DFT results

| Compound | Symmetry | Method | Calculated band gap with spin-orbit coupling [eV] | Density [g/cm³] | Energy above competing phases [meV/atom] |
|---|---|---|---|---|---|
| ordered Ge₀.₈₇₅Si₀.₁₂₅O₂ | Immm, No. 71 | HSE06 | 4.16 | 6.04 | 32 |